DFT results

With r²SCAN, we obtain for Al3Zn4Rh4Ir4Ge (No. 111) a density of states N(E) averaged over approximately E_F ± 0.4 eV of 0.222 states/eV per atom.
Calculations on Ta3SnSe6Te2 (No. 156) (at p = 4.5 GPa) with LAK yield a density of states N(E) averaged over approximately E_F ± 0.4 eV of 0.498 states/eV per atom.